First-principles data

rev-vdW-DF2 with spin-orbit coupling predicts that a bilayer of PtSSe (Se-Pt-S from the bottom) on H-MoTe2 in AbA CaB stacking (sites lettered from the bottom, anions in capitals, strained to a common lattice) (remark: not checked against measurements) has a theoretical energy gap of 0.69 eV. r²SCAN+rVV10 gives Sr:HfO2 in the antipolar Pbca phase, 6.25 cation% Sr, with compensating V_O on 3.12% of O sites (coherent with the (001) plane of the polar phase at +2% biaxial strain, in its own most stable orientation, one SQS supercell (Hf30Sr2O62)) (remark: not checked against measurements) a theoretical energy gap (counting any defect levels) of 4.69 eV. DFT (LDA) predicts that B1-phase AlN with Be occupying 8.33% and Zr occupying 8.33% of cation sites (cell and ions relaxed to zero stress, single Al40Be4Zr4N48 SQS cell) (remark: the same calculation in HSE06 missed its lab check) has a theoretical energy gap (counting any defect levels) of 1.91 eV. DD-PBE0 on r²SCAN+rVV10 geometries gives perovskite-phase CaTiO3 with Ba occupying 1 of the Ca sites and Zr occupying 1 of the Ti sites in 8 formula units (single stress-free SQS cell, P1) (remark: not checked against measurements) a theoretical energy gap of 4.13 eV. DFT-r2SCAN gives B1-phase GaN with Li occupying 2.08% and Ti occupying 4.17% of cation sites (cell and ions relaxed to zero stress, single Ga45Ti2LiN48 SQS cell) (remark: the same calculation in HSE06 missed its lab check) a theoretical energy gap (counting any defect levels) of 1.15 eV. HSE06 on r²SCAN+rVV10 geometries gives Lu:HfO2 in the antipolar Pbca phase, 6.25 cation% Lu, with compensating V_O on 1.56% of O sites (coherent with the (111) plane of the polar phase at +2% biaxial strain, in its own most stable orientation, one SQS supercell (Hf30Lu2O63)) (remark: not checked against measurements) a theoretical energy gap (counting any defect levels) of 5.29 eV. HSE06 on r²SCAN+rVV10 geometries gives polar orthorhombic (Pca21) HfO2 with Sr on 6.25% of the cation sites and Mo on 6.25% of the cation sites (stress-free, one quasi-random Hf28Sr2Mo2O64 cell, uniform polarization reversal with oxygen crossing the cation planes, through Pbcm) a theoretical energy gap (at the transition state) of 3.06 eV. HSE06 on r²SCAN+rVV10 geometries gives (La, Sb) co-doped TiO2 in the α-PbO2 structure (1 La and 1 Sb on Ti sites per 16 f.u.) (most stable arrangement identified, P1 cell fully relaxed at 0 GPa) (remark: not checked against measurements; the α-PbO2-type cell is partly reconstructed; the α-PbO2-type cell's phonons weren't tested) a theoretical energy gap of 4.01 eV. HSE06 on r²SCAN+rVV10 geometries predicts that Hf0.75Zr0.25O2:Ga (Pca2₁, 12.5% cation-site substitution, 3.12% of O sites vacant for charge balance) (zero external stress, one special quasi-random Hf21Zr7Ga4O62 cell, domain-wall-free switching with interchange of the spacer and polar layers) has a theoretical energy gap (at the transition state) of 4.73 eV. HSE06 on r²SCAN+rVV10 geometries predicts that a CuInP2S6-type CuYP2Se6 monolayer (relaxed from a polar start, dipole pointing up) (remark: not checked against measurements; another form is lower than the polar one) has a theoretical energy gap of 2.44 eV. HSE06 on r²SCAN+rVV10 geometries gives Sr:Hf0.75Zr0.25O2 in the antipolar Pbca phase, 6.25 cation% Sr, with compensating V_O on 3.12% of O sites (cell and ions relaxed to zero stress, single Hf23Zr7Sr2O62 SQS cell) (remark: not checked against measurements) a theoretical energy gap (counting any defect levels) of 5.55 eV. HSE06 on r²SCAN+rVV10 geometries predicts that a GaSe/HfSSe van der Waals heterostructure with GaSe below and HfSSe above, AbbA BcA stacked, HfSSe sequence S-Hf-Se from the bottom (site letters run upward, cations lowercase and anions uppercase, layers constrained to equal in-plane lattice constants) (remark: not checked against measurements) has a theoretical energy gap of 1.48 eV. DFT-r2SCAN predicts that HfO2:Nd (Pca2₁, 6.25% cation-site substitution, 1.56% of O sites vacant for charge balance) (coherent with the (111) plane of the polar phase at 0% biaxial strain, in its own most stable orientation, one SQS supercell (Hf30Nd2O63)) (remark: not checked against measurements; 4f levels left out) has a theoretical energy gap (counting any defect levels) of 3.92 eV. HSE06 on r²SCAN+rVV10 geometries predicts that polar orthorhombic (Pca21) HfO2 with Sr on 3.12% of the cation sites and Mo on 3.12% of the cation sites (stress-free, one quasi-random Hf30SrMoO64 cell, lowest unconstrained path found for polarization reversal in 32 formula units) has a theoretical energy gap (at the transition state) of 3.66 eV. HSE06 on r²SCAN+rVV10 geometries gives La+V co-substituted HfO2 with the tetragonal P42/nmc structure (cation-site fractions: 9.38% La, 9.38% V) (cell and ions relaxed to zero stress, single Hf26La3V3O64 SQS cell) (remark: not checked against measurements; the tetragonal cell is distorted, and is tetragonal only on average) a theoretical energy gap (counting any defect levels) of 3.66 eV. r²SCAN+rVV10 predicts that a two-layer CdBr2 slab with parallel orientation and AbC-AbC stacking order (stacking notation starts at the bottom, capitals mark anions) (remark: not checked against measurements) has a theoretical energy gap of 3.70 eV. HSE06 on r²SCAN+rVV10 geometries predicts that ZrO2:Sn (6.25 cat%) in the monoclinic P21/c phase (coherent with the (111) plane of the polar phase at +2% biaxial strain, in its own most stable orientation, one SQS supercell (Zr30Sn2O64)) (remark: not checked against measurements) has a theoretical energy gap (counting any defect levels) of 5.38 eV. G0W0@PBEsol on r²SCAN+rVV10 geometries gives perovskite KNbO3 ((111) film at 0% biaxial strain, space group Cm) (remark: not checked against measurements; functionals give different space groups) a theoretical energy gap of 3.83 eV. HSE06 on r²SCAN+rVV10 geometries predicts that polar orthorhombic (Pca21) ZrO2 with Sc on 12.5% of the cation sites and W on 6.25% of the cation sites (stress-free, one quasi-random Zr26Sc4W2O64 cell, uniform polarization reversal with oxygen crossing the cation planes, through Pbcm) has a theoretical energy gap (at the transition state) of 3.48 eV. DFT-HSE06 gives Ho-doped tetragonal (P42/nmc) Hf0.5Zr0.5O2 with Ho on 12.5% of cation sites and compensating vacancies on 3.12% of O sites (cell and ions relaxed to zero stress, single Hf14Zr14Ho4O62 SQS cell) (remark: not checked against measurements; the tetragonal cell is distorted, and is tetragonal only on average; 4f levels left out) a theoretical energy gap (counting any defect levels) of 5.65 eV. HSE06 on r²SCAN+rVV10 geometries predicts that an SnS-type monolayer of Ge2STe (Ge and S above, Ge and Te below) (relaxed from a polar start) (remark: not checked against measurements; another form is lower than the polar one) has a theoretical energy gap of 1.40 eV. HSE06 on r²SCAN+rVV10 geometries gives polar orthorhombic (Pca21) ZrO2 with Sc on 9.38% of the cation sites and V on 9.38% of the cation sites (stress-free, one quasi-random Zr26Sc3V3O64 cell, uniform polarization reversal with oxygen crossing the cation planes, through Pbcm) a theoretical energy gap (at the transition state) of 3.24 eV. HSE06 on r²SCAN+rVV10 geometries predicts that rutile TiO2 codoped with 1 In_Ti and 1 F_O per 16 f.u. (most stable ordering identified (Cm), optimized at zero stress) (remark: not checked against measurements) has a theoretical energy gap of 3.50 eV. HSE06 on r²SCAN+rVV10 geometries predicts that the polar Pca2₁ phase of Hf0.5Zr0.5O2 with 6.25 cat.% La and 6.25 cat.% Ta ((001) layer under equibiaxial strain of 0%, one Hf14Zr14La2Ta2O64 special quasi-random cell, domain-wall-free switching through Pbcm with oxygen displaced across the cation layers) has a theoretical energy gap (at the transition state) of 5.17 eV.